DFT results

BaLaPd2In4 in Amm2, no. 38 | DFT (r2SCAN) | (ρλ)_max (worst transport axis): 24.4 ×10⁻¹⁶ Ω m²
Ti5B2P in I4/mcm, no. 140 | DFT (r2SCAN) | (ρλ)_max (worst transport axis): 32.4 ×10⁻¹⁶ Ω m²